{"formula": "ScCp3 adsorbed on hydroxylated α-Al2O3(0001), with 15.3 bridging OH per nm²", "case": "coverage 0.73 per nm², intact", "xc": "r2SCAN+rVV10", "remark": "not checked against measurements", "adsorbate binding energy E_b (more negative = stronger binding) [eV]": -0.86}
{"formula": "hexafluoroacetylacetone (enol) adsorbed on α-cristobalite SiO2(101) with 4.9 Si-CH3 per nm²", "case": "coverage 0.61 per nm², intact", "xc": "rev-vdW-DF2//r2SCAN+rVV10", "remark": "not checked against measurements", "adsorbate binding energy E_b (more negative = stronger binding) [eV]": -0.36}
{"formula": "ZrCl4 on hydroxylated monoclinic HfO2(-111) with 2.3 terminal and 2.3 bridging OH per nm²", "case": "coverage 0.76 per nm², intact", "xc": "rev-vdW-DF2//r2SCAN+rVV10", "remark": "not checked against measurements; at best metastable, as a reacted form is lower in r2SCAN+rVV10; a bond of the surface opens", "adsorbate binding energy E_b (more negative = stronger binding) [eV]": -2.49}
{"formula": "Cr(CO)6 adsorbed on Si(100)-(2×1), with one H on each dimer atom", "case": "coverage 0.85 per nm², intact", "xc": "RPBE-D3//r2SCAN+rVV10", "remark": "not checked against measurements", "adsorbate binding energy E_b (more negative = stronger binding) [eV]": -0.38}